First-principles data

compound & symmetry & theory & remark & energy of mixing from KTlAu2I4 and KInAu2I4 in the I222 structure [meV/atom] \\
\hline
orthorhombic Au4 I8 In1 K2 Tl1 & P222 & WC & doubtful: the cell and its end members may not have kept one structure & 0.107 \\